First-principles data

Si0.75Ge0.25(001)/SiO2 interface with Si0.75Ge0.25 pseudomorphically strained to Si, Si dangling bond (backed by two Si and one Ge, a model of the Pb1 centre) with added Br near the interface, d_int = 1.0 Å (in Si0.75Ge0.25, from interface #1) by r²SCAN (remark: one site in one model; the site was built around H, so may be tight; a lower structure may be missing; its depth differs with its charge; not checked against measurements) -> passivation reaction energy (negative if exothermic) exchanging atoms with Br2 molecules (Fermi level at mid-gap of Si0.75Ge0.25) -1.21 eV, passivation reaction energy (negative if exothermic) from HBr, releasing 1/2 H2 (Fermi level at mid-gap of Si0.75Ge0.25) -0.67 eV